Computed values

r2SCAN+rVV10 run on amorphous SiO2 with 4.1 OH/nm², band of the bend of OH bonded to Si (the 2nd highest in wavenumber of 3 such; one mode per cell) at the reacting site before the step O-H* + SiH3(NiPr2) → O-SiH3* + HNiPr2, cell area 1.5 nm² (remark: not checked against measurements; one small patch, and a learned potential made the glass) finished: IR intensity per cell from the dynamic dipole normal to the surface = 13 km/mol